Simulation summary

| Formula | Symmetry | Case | Functional | Remark | Result |
|---|---|---|---|---|---|
| B2 TiRu | Pm-3m | - | PBEsol | - | density of electronic states g(E) within roughly 0.2 eV on either side of the Fermi level 0.254 states/eV per atom; average Fermi velocity 7.358 10⁵ m/s |
| Th5Sb3 | P6_3/mcm, #193 | - | r2SCAN | - | density of electronic states g(E) within roughly 0.4 eV on either side of the Fermi level 1.026 states/eV per atom |
| NbW2MoS8 | Imm2 | -3% uniaxial strain along [001] | GFN1-xTB (tight binding) | doubtful: the average over energy may be far from the value at the Fermi level itself, and can even change the other way | density of electronic states g(E) within roughly 0.4 eV on either side of the Fermi level 0.362 states/eV per atom |
| cubic PbHfO3 | - | - | PBE | doubtful | lowest optical phonon frequency at Γ (imaginary shown as negative) -106.9 cm-1 |